The DFT code (rVV10) gives protonated Sn-containing GaPO$_{4}$ with the ATO topology a BE of NH$_{3}$ of 112 kJ/mol, a BE of H$_{2}$O of 89.6 kJ/mol, a D$_{calc}$ of 2.99 g cm⁻³ and a diameter of the largest free sphere (D$_{f}$) of 3.8 Å.

The DFT code (rVV10) gives protonated silicon-substituted AlPO$_{4}$ with the CHA topology a BE of NH$_{3}$ of 140 kJ/mol, a BE of H$_{2}$O of 93.0 kJ/mol, a BE of PH$_{3}$ of 64.0 kJ/mol and a diameter of the largest free sphere (D$_{f}$) of 3.4 Å.